| Compound | Symmetry | Functional | Remark | Result |
|---|---|---|---|---|
| Cu₂Ni | Immm | DFT (PBE) | doubtful | N(E) within ~0.2 eV of E_F 0.559 states/eV per atom |
| C₂TaVW | R3m | PET-OMAD-S (machine-learned potential) | - | lowest zone-center optical phonon frequency (negative if imaginary) 79.33 cm^-1 |